Computed values

## freestanding (101)-oriented tetragonal ZrO₂ (P42/nmc) thin film with a thickness of 6 cation layers, orientation given for a 3.6 × 3.6 × 5.2 Å bulk cell, uncapped, dysprosium doping in the second cation plane, 2 Dy in place of Zr with 1 oxygen vacancy per 45 Å² cell
PBEsol on r2SCAN+rVV10 geometries results
remark: not checked against measurements
E_sol per Dy (bixbyite Dy₂O₃ → monoclinic ZrO₂): -0.610 eV per Dy
vacuum-level offset of the doped film minus that of the undoped film (dopant-side face relative to the opposite face): -0.94 eV